Computed values

According to rev-vdW-DF2, cyclo[CH(SiCl)CHCHCHCH] adsorbed on Ni/Si-terminated NiSi(010) (axes b < a < c) has a d(Si_ads–Ni_surf), shortest of 2.33 Å, a shortest Si_ads–Si_surf distance of 2.33 Å, a d(C_ads–Si_surf), shortest of 1.93 Å, a d(C_ads–Ni_surf), shortest of 2.15 Å, a Cl–Si bond length in the adsorbate of 2.11 Å and a Si–C bond length in the adsorbate of 1.96 Å.
At the rev-vdW-DF2 level, SiHF3 adsorbed on Ni-terminated δ-Ni2Si(100) (axes b < a < c) (remark: some starts fell apart, so it may be short-lived) shows a d(Si_ads–Ni_surf), shortest of 2.20 Å, a d(H_ads–Ni_surf), shortest of 1.50 Å, a d(F_ads–Ni_surf), shortest of 2.16 Å, a longest fluorine-silicon bond length in the adsorbate of 1.66 Å and a Si–H bond length in the adsorbate of 1.84 Å.